First-principles data

| crystal | space group | case | method | result |
|---|---|---|---|---|
| Sc2Pt3IrGe4 | C222 | Al substituting for Ge (site 1 of 3), 1 in 12 | DFT-r2SCAN | electronic density of states near the Fermi level (within about 0.4 eV) 0.423 states/eV per atom |
| Sr2N2I | P-1 | Na substituting for Sr, 1 in 12 | DFT-r2SCAN | electronic density of states near the Fermi level (within about 0.4 eV) 0.411 states/eV per atom |
| monoclinic Hf1 S2 Se4 Sn2 | C2/m | atomically thin sheet, 2 layers | DFT (LDA) | EA 5.8 eV |
| hexagonal Co2 Sn3 | P63/mmc | (0001) surface plane, 18.9 Å film | SevenNet-l3i5 (machine-learned potential) | surface energy σ 0.7 J m-2 |
| MgLaGa2Al | I-4m2 | - | DFT-PBEsol | incompressibility 69 GPa |
| trigonal Al1 Si2 Y1 | P-3m1 | (10-11) surface plane, 13.5 Å film | vdW-DF2 | WF 4.1 eV |
| Hf2CN4 | P-3m1 | - | DFT-r2SCAN | electron effective mass m* 0.90 mₑ |
| Y3Ru2Zn | P4/mmm | - | DFT-PBEsol | V/N 20 Å³ per atom |